[GGA-PBE] Mg3CdZn2Te6 (P3m1) (remark: doubtful): average ε_∞ = 7.204, isotropically averaged refractive index n(λ → ∞) = 2.684
[GGA-PBEsol] trigonal ScGaP2 (P3m1): average ε_∞ = 10.32, isotropically averaged refractive index n(λ → ∞) = 3.212
[GGA-PBE] trigonal CaZnO2 (P3m1): average ε_∞ = 4.069, isotropically averaged refractive index n(λ → ∞) = 2.017
[r²SCAN] monoclinic Sc3InN4 (C2/m): average ε_∞ = 8.445
[DFT-LDA] trigonal WMoS2Se2 (P3m1), under biaxial strain of +2.4% in the (0001) plane (remark: doubtful): average ε_∞ = 13.43, isotropically averaged refractive index n(λ → ∞) = 3.665
[GGA-PBE] rhombohedral zinc silicon nitride (R3m) (remark: doubtful): average ε_∞ = 6.302
[GGA-PBEsol] ZrSiC2 (R3m), +3.6% biaxial strain in the (0001) plane, other dimensions held (remark: doubtful): average ε_∞ = 13.85, isotropically averaged refractive index n(λ → ∞) = 3.721
[GGA-PBE] orthorhombic GeSnO4 (Cmmm) (remark: doubtful): average ε_∞ = 4.866, isotropically averaged refractive index n(λ → ∞) = 2.206
[GGA-PBEsol] trigonal ScB2N3 (P3m1) (remark: doubtful): average ε_∞ = 7.651, isotropically averaged refractive index n(λ → ∞) = 2.766
[DFT-LDA] trigonal BAl3P2As2 (P3m1) (remark: doubtful): average ε_∞ = 10.07, isotropically averaged refractive index n(λ → ∞) = 3.173
[GGA-PBE] trigonal Li2SnN2 (P-3m1), +1.5% [0001] uniaxial strain, lateral dimensions fixed: average ε_∞ = 6.230, isotropically averaged refractive index n(λ → ∞) = 2.496, refractive index difference n_e − n_o = -0.282
[GGA-PBE] CuAu-ordered Ga2PAs, (001) biaxial strain, ε_∥ = +1%, ε_⊥ = 0 (remark: doubtful): average ε_∞ = 13.76
[GGA-PBEsol] tetragonal cesium lead tribromide (I4/mcm) (remark: doubtful): average ε_∞ = 4.666, isotropically averaged refractive index n(λ → ∞) = 2.160
[GGA-PBE] cubic KNaGeF6 (F-43m): average ε_∞ = 1.875, isotropically averaged refractive index n(λ → ∞) = 1.369, refractive index difference n_e − n_o = 0.000
[GGA-PBEsol] rhombohedral zinc metastannate (R32), relaxed from R3 (remark: doubtful): average ε_∞ = 4.868, isotropically averaged refractive index n(λ → ∞) = 2.206
[DFT-LDA] w-boron arsenide: average ε_∞ = 9.683